DFT results

PET-OMat-S (machine-learned potential) gives LaY4Au5 [P4/mmm] an elastic constant C44 of 25.05 GPa, a Poisson's ratio (Voigt–Reuss–Hill average) of 0.355, a polycrystalline longitudinal sound velocity of 3.313 km s⁻¹, an isotropic aggregate V_S of 1.570 km s⁻¹ and a θ_D^el of 182.1 K.